Simulation summary

| crystal | space group | method | highest polar longitudinal frequency [cm-1] |
|---|---|---|---|
| MnI2 | P-3m1 | r²SCAN+U+rVV10 and HSE06 | 201 |
| BaAlF₅ | P2₁2₁2₁ | DFT-r2SCAN | 734 |
| Ba₂CdWO₆ | C2/m | DFT-r2SCAN | 722 |
| CaLaMgAl2Si3O12(OH) | P21/m | DFT-r2SCAN | 3318 |
| BaMnF₅ | P2₁2₁2₁ | r²SCAN+U and HSE06 | 659 |
| CrPSe3S | C2/m | r²SCAN+rVV10 and PBEsol+U | 504 |
| Ba2SrCaS4 | P2/m | r²SCAN and r²SCAN+rVV10 | 292 |
| CaLa₂HfO₆ | P2₁/c | DFT-r2SCAN | 626 |